With HSE06, we obtain for Ni2Sb2TiZn in No. 160 an Eg^HSE06 of 0.09 eV.
When MnO (manganosite, Fm-3m) is measured, the band gap is 3.6 eV. Calculations on manganese(II) oxide in No. 1 with HSE06 yield an Eg^HSE06 of 1.02 eV.
With HSE06, we obtain for AsNi2O6 in No. 149 an Eg^HSE06 of 0.00 eV.
Calculations on F18Li3Ni4 in No. 146 with HSE06 yield an Eg^HSE06 of 0.00 eV.
Calculations on Sr2MnO3(OH) in P21 with HSE06 yield an Eg^HSE06 of 1.08 eV.
Calculations on O6RuV2 in No. 136 with HSE06 yield an Eg^HSE06 of 1.61 eV.
Calculations on FeO3V in No. 148 with HSE06 yield an Eg^HSE06 of 1.37 eV.
With HSE06, we obtain for Ca2CoFeO6 in P21/c an Eg^HSE06 of 0.54 eV.
Calculations on manganese uranate in No. 74 with HSE06 yield an Eg^HSE06 of 1.45 eV.
Calculations on cobalt orthovanadate in No. 166 with HSE06 yield an Eg^HSE06 of 3.23 eV.
With HSE06, we obtain for Sr2MnCd2As2O2 in I4/mmm an Eg^HSE06 of 1.54 eV.
With HSE06, we obtain for Be2V3F13 in R-3m an Eg^HSE06 of 3.54 eV.
With HSE06, we obtain for Ba2Mn2CuAlP4 in P42/nmc an Eg^HSE06 of 0.76 eV.
Calculations on Na2NiFeO4 in P2/m with HSE06 yield an Eg^HSE06 of 0.98 eV.
With HSE06, we obtain for CuO6Pt3 in No. 65 an Eg^HSE06 of 0.16 eV.
With HSE06, we obtain for Co2Cs3O5 in No. 8 an Eg^HSE06 of 2.69 eV.
With HSE06, we obtain for LiTiF4 in I41/a an Eg^HSE06 of 3.62 eV.
With HSE06, we obtain for La3SbO4(OH) in R3m an Eg^HSE06 of 1.35 eV.
In experiments on UO3 (phase not stated), the band gap is 2.3 eV. Calculations on uranium trioxide in No. 194 with HSE06 yield an Eg^HSE06 of 2.60 eV.
Calculations on C2EuO6Sr in No. 160 with HSE06 yield an Eg^HSE06 of 3.13 eV.
Calculations on FeO6Sb2 in No. 1 with HSE06 yield an Eg^HSE06 of 0.49 eV.
With HSE06, we obtain for Fe4O17Rb13 in No. 2 an Eg^HSE06 of 1.89 eV.
With HSE06, we obtain for MnO2Zn in No. 31 an Eg^HSE06 of 1.82 eV.
With HSE06, we obtain for manganese(III) fluoride in No. 15 an Eg^HSE06 of 2.29 eV.
Calculations on Gd4C2NF in R-3m with HSE06 yield an Eg^HSE06 of 0.16 eV.
In experiments on Fe2O3 (R-3c), the band gap is 2.3 eV. With HSE06, we obtain for alpha-Fe2O3 in R-3c an Eg^HSE06 of 3.42 eV.
Calculations on Ni5O6 in No. 12 with HSE06 yield an Eg^HSE06 of 1.60 eV.
Calculations on Mn3Ni2O12Ti3 in No. 146 with HSE06 yield an Eg^HSE06 of 2.40 eV.
With HSE06, we obtain for Fe5S8Ti in No. 166 an Eg^HSE06 of 0.42 eV.
With HSE06, we obtain for Na3Ni3O8Pt in No. 12 an Eg^HSE06 of 1.58 eV.
Calculations on KRuSe2 in No. 15 with HSE06 yield an Eg^HSE06 of 0.70 eV.
With HSE06, we obtain for F7NiRh in No. 74 an Eg^HSE06 of 0.58 eV.